Q: What does r2SCAN give for Sc2Zr2Ag [I4/mmm] (remark: metallic, and in good metals electrons carry most of the heat)?
A: The electronic thermal conductivity from the Wiedemann–Franz law at 300 K is 8.8 W/(m·K), the bulk modulus divided by modulus of rigidity is 2.70, the speed of sound (longitudinal) is 4.60 km/s, the vt is 2.29 km/s, the mean sound speed is 2.57 km/s, the θ_Debye is 272 K and the minimum lattice thermal conductivity κ_min is 0.65 W/(m·K).